Within r²SCAN molecular dynamics, the recoil ejection of HfF from the surface of initially bare amorphous HfO2, with O replaced by 2 F at 7.5 per nm² (single-trajectory MD, 15.19 eV recoil of the whole HfF group along the outward surface normal, 1 Hf-O and 5 Hf-F bonds to the surface, Hf 2.21 Å below the highest atom, 1.19 nm² cell, 0 K, departing fragment including ligands taken along by the kicked atoms and excluding any that broke off) (remark: may be off, as the trajectory didn't conserve energy well; a learned potential made the glass) is found to have a μ of the departing fragment within its integration spheres at 142.19 fs of 0.00 μ_B, a μ of the departing fragment within its integration spheres at 166.19 fs of 0.00 μ_B, a μ of the departing fragment within its integration spheres at 190.19 fs of 0.00 μ_B, a μ of the departing fragment within its integration spheres at 214.19 fs of 0.00 μ_B and a μ of the departing fragment within its integration spheres at 241.14 fs of 0.00 μ_B.